DFT results

Compound	System	Theory	Remark	Rh 3d5/2 binding energy (referenced to the Fermi level, calibrated to one measured line) [eV]	Rh 3d5/2 relative binding energy (substrate line set to zero) [eV]
adsorbate-free Rh(111)	surface Rh atom (bonded to H and 9 Rh; level with the adsorbate-free surface's top heavy atom; one of 2 alike) beside reacted AlHMe2 (split into C2H6Al (on Rh) and H (on Rh)), at a coverage of 1.01/nm²	PBEsol ΔSCF on r²SCAN+rVV10 geometries	its lab check passed, but had no case like this; other products may be lower	306.79	-0.42